{"formula": "K2TlVSe4", "sg": "I-42m", "case": "[001] axis strained by +2%, remaining dimensions unchanged", "xc": "r²SCAN", "energy relative to the unstrained cell [meV/atom]": 1.936, "uniaxial stress, positive in tension [GPa]": 0.986}
{"formula": "Ni2PtSe6", "sg": "R-3", "xc": "HSE06+D3(BJ)", "formation energy [eV per atom]": -0.39}
{"formula": "Pd3In", "sg": "Immm", "xc": "HSE06", "density of states within about 0.4 eV of the Fermi level [states/eV per atom]": 0.282}
{"formula": "Mg5Ti3", "sg": "I4/mmm", "xc": "PET-OMAD-S (machine-learned potential)", "shear modulus (Hill average) [GPa]": 23.22, "Young's modulus (Hill average) [GPa]": 61.72, "elastic constant C11 [GPa]": 67.49, "elastic constant C12 [GPa]": 60.88, "elastic constant C13 [GPa]": 50.39, "elastic constant C33 [GPa]": 84.03}